| Formula | Space group | Theory | Mo–neighbour distance averaged over the 8 closest atoms [angstrom] |
|---|---|---|---|
| ZrMoTe₄ | P2₁/m | rVV10 | 2.882 |